Computed values

At the r2SCAN+rVV10//rev-vdW-DF2 level, the reaction Ir(Me-amd)* → Ir(CH3NC(CH2)NCH3)* + H* on Si-terminated IrSi(011) (axes b < a < c) (Me-amd: N,N'-dimethylacetamidinate) (remark: the same calculation in rev-vdW-DF2 missed its lab check) shows an activation energy from the adsorbed reactant of 1.33 eV.